Within DFT (PBEsol), the (001) surface of BaAgSi (P213) (13.6 Å film) is found to have a work function of 3.42 eV.

Within DFT (PBEsol), the (110) surface of Bi2SeO6 (Ccce) (10.7 Å film) is found to have an E_surf of 0.26 J m-2.

A neutral gallium vacancy (V_Ga) (site 4 of 6) in Ga6N5Sb (Pm) (supercell size: 24 atoms, reference: pure elements) was studied in hybrid DFT (HSE06) (remark: doubtful: it includes the strain energy of another functional's geometry), where its formation energy equals 4.54 eV.

Mg2Co2Ge (P4/mbm) was studied in BEEF-vdW, where its mean density of states in a window of roughly ±0.4 eV centred on EF equals 0.640 states/eV per atom, its spin polarisation in the vicinity of the Fermi level equals 1.19 % and its maximum atom-resolved spin moment equals 0.256 Bohr magnetons.